In$_2$Sn$_5$TiO$_2$ (I4/mmm); r2SCAN+D3(BJ) (remark: doubtful: the cell and its end members may not have kept one structure); mixing energy relative to Ti$_3$InO and Sn$_3$InO in the Pm$\bar{3}$m structure: 14.19 meV per atom